Calculated properties

Formula  Symmetry  Theory  Result
SrLaCoFeO6  P21/m  r²SCAN+U  theoretical density 6.36 g/cm³; formation energy with respect to competing phases -5 meV/atom
KFeO2  Pna21  r²SCAN+U  theoretical density 3.28 g/cm³
Li10Ge5IrO18  C2  r2SCAN  theoretical density 4.94 g/cm³; formation energy with respect to competing phases 37 meV/atom; cohesion energy 4.68 eV/atom
Mn₃Li₂Rb₃O₈  C2/m, no. 12  r²SCAN+U  theoretical density 3.45 g/cm³
Ag₇FeO₂  R3̄m, no. 166  r2SCAN  theoretical density 9.12 g/cm³; formation energy with respect to competing phases 15 meV/atom; cohesion energy 3.48 eV/atom; electronic DOS g(EF) 0.23 per eV per atom
Mg₂TeI₂  Ibam, no. 72  r2SCAN  theoretical density 3.87 g/cm³; cohesion energy 2.72 eV/atom
Lu(OH)Cl2  C2/m  r²SCAN+D4  theoretical density 4.52 g/cm³
AuTlS₂  C2/c, no. 15  r²SCAN+rVV10  theoretical density 7.69 g/cm³; formation energy with respect to competing phases 90 meV/atom; cohesion energy 3.23 eV/atom